Q: What does PBE0-D3(BJ)//ωB97X-D3(BJ) give for gaseous Mo(CO)3(PF3) (name: tricarbonyl(trifluorophosphine)molybdenum) (remark: not checked against measurements)?
A: The vertical ionization energy is 8.52 eV, the adiabatic ionization energy is 8.15 eV, the vertical electron affinity is 1.57 eV, the adiabatic electron affinity is 1.87 eV and the anion vertical detachment energy is 2.10 eV.

Task: estimate the r²SCAN result for an interstitial Cu in organosilicate glass (SiCOH), CH3/Si = 1/3 (q = -1, average of the lowest-energy sites of the cells) (remark: this method missed its lab check; the glass is a bond-switching model).
Answer: distance from Cu to its nearest atom 1.65 Å

Q: What does HSE06//r2SCAN+rVV10 give for the reaction OH(surface) + HF(g) → F(surface) + H2O(g) on hydroxylated β-Ga2O3(010), with 5.8 terminal OH and 5.8 bridging OH per nm², after replacing 2.9 OH per nm² by F (1.37 nm² cell) (remark: not checked against measurements)?
A: The mean reaction energy (from zero up to this coverage) is -0.44 eV and the mean reaction energy (from 0.7 per nm² up to this coverage) is -0.43 eV.

Q: What does r²SCAN give for Tc on Ga's site in InGaZnO4 in P2/m (with its cations ordered, in its lowest form at each charge) (remark: not checked against measurements)?
A: The relaxation volume (charge +2, Fermi level at the valence band top) is 10.4 Å³ and the relaxation volume (charge +2, Fermi level at the conduction band bottom) is 16.7 Å³.

Task: estimate the BEEF-vdW on rescaled rev-vdW-DF2 geometries result for O in place of one Ti atom in the top plane of the Si/Ti-terminated C54-TiSi2(131) surface (off-site relaxation of O, indices for a cell with a < b < c) (remark: the same calculation in rev-vdW-DF2 missed its lab check on pure metals; metastable, as the impurity lies lower away from the site).
Answer: substitution energy (O taken from gaseous H2O minus H2, Ti returned to solid Ti) 0.70 eV and segregation energy (from the like site 4.6 Å deep, negative if this site is favored) -2.92 eV

Task: estimate the rev-vdW-DF2 result for C–H bond scission of adsorbed CH to C* and H* on Rh(111) (remark: not checked against measurements).
Answer: reaction energy (each species adsorbed separately) 0.28 eV

Q: What does transition-state theory on rev-vdW-DF2//r2SCAN+rVV10 give for the reaction Ge2H6(g) → Ge2H5* + H* (dissociative adsorption; Ge2H5 goes to the Ge atom and H to the Si atom) at the two atoms of one dimer (bare Si and bare Ge) on bare silicon (001) wafer surface, 2×1 reconstructed (2.36 nm² slab cell) (remark: r2SCAN+rVV10 missed its lab check on barriers; a barrierless path may exist)?
A: The log10 of the rate constant of crossing the barrier in s⁻¹ (from the adsorbed state, 800 °C) is 10.4 and the log10 of the rate constant of crossing the barrier in s⁻¹ (from the adsorbed state, 1000 °C) is 10.7.

Task: estimate the r2SCAN ΔSCF result for a Zn atom (neighbours O at 1.89, 1.94, 1.97 and 2.32 Å; nearest metal Zn at 3.21 Å; 1.89 Å from the defect) at an O vacancy (charge +2; the missing O was bonded to 1 In, 1 Ga and 2 Zn; nearest metals Zn at 1.9 Å, In at 2.4 Å, Zn at 2.8 Å, Ga at 2.8 Å and Ga at 3.6 Å) in amorphous InGaZnO_x (In/Ga/Zn molar ratio 2/1/1) (remark: not checked against measurements; a learned potential made the glass; includes a lasting rearrangement of the glass; without the cell's charged background, about 0.2 eV higher per unit of positive charge).
Answer: core-level Zn 2p binding-energy shift (relative to its element's mean in the defect-free film) 0.37 eV

Task: estimate the CCSD(T)//ωB97X-D3(BJ) result for gas-phase negative ion formation via e⁻ + WO2F2 → WO2F⁻ + F (remark: not checked against measurements).
Answer: thermochemical threshold energy at 0 K 3.43 eV

Q: What does RPBE//rev-vdW-DF2 give for the surface step CH3C(O)NCH* + O* → CH3C(O)NC* + OH* on the (0001) face of cobalt (remark: a lower path, on which other bonds change too, may exist)?
A: The activation barrier from the separately adsorbed reactants is 1.44 eV.

Task: estimate the r2SCAN+rVV10 result for the NiSi2(001)/Pca2_1-ZrO2(001)/NiSi2(001) junction in short circuit with Si termination of both electrodes (8 cation planes thick, fluorite-type NiSi2 strained to fit the film, abrupt single-domain model, polarization counted from cubic fluorite, at the interface that the polarization points toward) (remark: not checked against measurements; the electrode is strained by up to 5.8%; an electrode reconstructed).
Answer: areal density of contacts from the film's O to the electrode's Si 7.5 per nm², shortest length of contacts from the film's O to the electrode's Si 1.72 Å, mean length of contacts from the film's O to the electrode's Si 1.72 Å, areal density of contacts from the film's Zr to the electrode's Si 30.0 per nm², shortest length of contacts from the film's Zr to the electrode's Si 2.81 Å and mean length of contacts from the film's Zr to the electrode's Si 2.93 Å

Q: What does ωB97M-V/SMD//B3LYP-D4 give for the wet-etch reaction in which aqueous F⁻ breaks the Si-H bond of a Si(GeH3)3-H cluster modeling SiGe (plus 3 explicit H2O, etchant conc. 1 M, proceeding associatively) (remark: this method missed its lab check)?
A: The Gibbs energy of the reactant complex relative to the separated reactants (25 °C) is 30.5 kJ/mol, the Gibbs energy of the first transition state relative to the separated reactants (Si-F forms, 25 °C) is 69.5 kJ/mol, the Gibbs energy of the intermediate relative to the separated reactants (adduct, 25 °C) is 53.1 kJ/mol, the Gibbs energy of the second transition state relative to the separated reactants (Si-H breaks and H transfer, 25 °C) is 128.5 kJ/mol and the Gibbs energy of the product complex relative to the separated reactants (25 °C) is -3.7 kJ/mol.

Q: What does r2SCAN+rVV10 give for a free-standing (011) film of 7 cation layers cut from polar orthorhombic (Pca21) ZrO2 (polar axis c, bare) (remark: the same calculation in HSE06 missed its lab check; it may have no barrier to the lower form; only metastable; the k-mesh can miss a band edge)?
A: The ionisation energy (from the bulk band edge, polarization's positive face) is 5.43 eV and the ionisation energy (from the bulk band edge, polarization's negative face) is 7.05 eV.

Task: estimate the rev-vdW-DF2 result for Co/Si-terminated CoSi(100) with one Co atom 0.9 Å below the surface replaced by Ge (Ge displaced from the lattice site after relaxation) (remark: this method missed its lab check on pure metals).
Answer: segregation energy (from the like site 4.3 Å deep, negative if this site is favored) -2.87 eV

Task: estimate the r2SCAN+rVV10 result for wurtzite AlN with Mg on an Al site and O on an N site, paired, at the 180° domain wall on (10-10) (IDB* zigzag boundary, defect charge q = 0, at (0.333, 0.667, 0) and (0.333, 0.667, -0.5) in units of the non-polar parent's lattice vectors, sheet density of one defect per 93 Å², wall translated with a flat profile) (remark: not checked against measurements).
Answer: barrier for the wall to step through the defect (easier direction) 3.049 eV, barrier for the wall to step through the defect (harder direction) 3.208 eV, highest overall climb for the wall to pass the defect (easier direction) 3.284 eV, highest overall climb for the wall to pass the defect (harder direction) 3.715 eV and barrier for the same area of wall without the defect 3.109 eV

Task: estimate the PW6B95-D3(BJ)//ωB97X-D3(BJ) result for the reactant complex of the gas-phase abstraction Ir(EtCp)(cod) + CH3 → Ir(cyclo[C(CH2CH2)CHCHCHCH])(cod) + CH4 (doublet; cod: 1,5-cyclooctadiene) (remark: not checked against measurements).
Answer: enthalpy at 298 K relative to the separated reactants -2.6 kJ/mol